DFT results

MgRh3Zn2 in P4/mmm was studied in DFT (r2SCAN), where its interband contribution to ε2 at 3 eV equals 11 and its interband contribution to ε2 at 5 eV equals 4.9. Within DFT (r2SCAN), Pt3InB in R-3m is found to have an interband contribution to ε2 at 0.5 eV of 35, an interband contribution to ε2 at 0.75 eV of 40, an interband contribution to ε2 at 1 eV of 31, an interband contribution to ε2 at 1.25 eV of 29, an interband contribution to ε2 at 1.5 eV of 21 and an interband contribution to ε2 at 2 eV of 16. Within DFT (r2SCAN), BaPtGa4 in Pmma, orthorhombic is found to have an interband contribution to ε2 at 0.5 eV of 36, an interband contribution to ε2 at 0.75 eV of 31, an interband contribution to ε2 at 1 eV of 30, an interband contribution to ε2 at 1.25 eV of 33, an interband contribution to ε2 at 1.5 eV of 26 and an interband contribution to ε2 at 2 eV of 21. HfZr6In5 in P2/m, monoclinic was studied in DFT (r2SCAN), where its interband contribution to ε2 at 3 eV equals 15 and its interband contribution to ε2 at 5 eV equals 9.7. Within DFT (r2SCAN), TiPt9Zn2 in P4/mmm is found to have an interband contribution to ε2 at 0.5 eV of 34, an interband contribution to ε2 at 0.75 eV of 40, an interband contribution to ε2 at 1 eV of 45, an interband contribution to ε2 at 1.25 eV of 35, an interband contribution to ε2 at 1.5 eV of 35 and an interband contribution to ε2 at 2 eV of 47. SrAu2In2 in I4/mmm, tetragonal was studied in DFT (r2SCAN), where its interband contribution to ε2 at 0.5 eV equals 39, its interband contribution to ε2 at 0.75 eV equals 20, its interband contribution to ε2 at 1 eV equals 24, its interband contribution to ε2 at 1.25 eV equals 23, its interband contribution to ε2 at 1.5 eV equals 19 and its interband contribution to ε2 at 2 eV equals 15. Within r²SCAN+rVV10, BaAu2P in I-4m2, tetragonal is found to have an interband contribution to ε2 at 0.5 eV of 6.4, an interband contribution to ε2 at 0.75 eV of 5.0, an interband contribution to ε2 at 1 eV of 4.9, an interband contribution to ε2 at 1.25 eV of 5.2, an interband contribution to ε2 at 1.5 eV of 6.5 and an interband contribution to ε2 at 2 eV of 3.9. Within DFT (r2SCAN), Ti4ZnAlO2 in P-6m2 is found to have an interband contribution to ε2 at 0.5 eV of 52, an interband contribution to ε2 at 0.75 eV of 39, an interband contribution to ε2 at 1 eV of 46, an interband contribution to ε2 at 1.25 eV of 32, an interband contribution to ε2 at 1.5 eV of 27 and an interband contribution to ε2 at 2 eV of 22. Within DFT (r2SCAN), HfSiS in P4/nmm is found to have an interband contribution to ε2 at 3 eV of 12 and an interband contribution to ε2 at 5 eV of 13. CaAg3Sb2 in Immm was studied in DFT (r2SCAN), where its interband contribution to ε2 at 3 eV equals 17 and its interband contribution to ε2 at 5 eV equals 6.2. Yb2Ga in Pnma, orthorhombic was studied in DFT (r2SCAN), where its interband contribution to ε2 at 3 eV equals 9.7 and its interband contribution to ε2 at 5 eV equals 5.8. Hg2GaCl in P21/m, monoclinic was studied in r²SCAN+rVV10, where its interband contribution to ε2 at 3 eV equals 14 and its interband contribution to ε2 at 5 eV equals 4.6.